compound & space group & case & theory & result \\
\hline
1T-ZrTe2 & P-3m1 & - & optB88-vdW & density of states N(E) averaged over approximately EF ± 0.4 eV 0.312 states/eV per atom \\
monoclinic Ga2Se3 & - & (010) in-plane biaxial strain of +4.5% & PET-OMat-S (machine-learned potential) & E_strained − E_unstrained 21.83 meV per atom; mean in-plane stress (negative in compression) 2.683 GPa \\
SrPdO3 & P6322, no. 182 & - & SG4 & average volume per atom 15.1 Å3/atom \\
SrAl2S4 & I422, no. 97 & - & PBEsol & average volume per atom 22.8 Å3/atom \\